Simulation summary

Calculations on Si on Hf's site next to interstitial N in monoclinic HfO2 (P21/c) (charge 0, spin 1/2, about C1 symmetry, nucleus: Hf with 6 O at 2.03 to 2.21 Å and 1 N at 2.32 Å, 2.32 Å from the atom with the most spin) with PBEsol on HSE06 geometries (remark: this charge is never the stable one; the isotropic part lacks core polarization) yield an isotropic ¹⁷⁷Hf hyperfine coupling a of -10.1 MHz and an axial ¹⁷⁷Hf hyperfine coupling b (A∥ = a + 2b) of -0.93 MHz.